Simulation summary

1. perovskite MgKF3, K(Mg) defect, under the most favorable growth conditions for the defect: r2SCAN with HSE06 band edges (remark: further charges may be stable) E_form (EF at midgap) 0.34 eV
2. Ga3IrCa (space group I4mm): r2SCAN meta-GGA main component Vzz of the EFG tensor at Ir -2.12 ×10²¹ V/m², EFG asymmetry (Ir) 0.00